AlN (wurtzite), B content 8.33% of cation sites, uniform switching path through layered-hexagonal, (0001) film, ε_biax = -1%, one quasirandom Al₄₄B₄N₄₈ cell by PBEsol -> ferroelectric polarization P_s along c, half of the total reversal 2P_s 142.6 μC/cm2